First-principles data

When Ir(acac)(CO)2 adsorbed on Ir(111) precovered with 6.2 CH3 per nm² (1.61 nm² cell, acac: acetylacetonate) is calculated with rev-vdW-DF2, the minimum Ir-Ir bond length between adsorbate and surface is 2.60 Å, the minimum adsorbate–surface C–Ir distance is 1.94 Å, the length of the longest C-C bond within the adsorbed species is 1.50 Å, the r_max(Ir–O), adsorbate-internal bonds is 2.06 Å, the r_max(C–O), adsorbate-internal bonds is 1.29 Å and the d_Ir–C of the adsorbed species is 2.04 Å.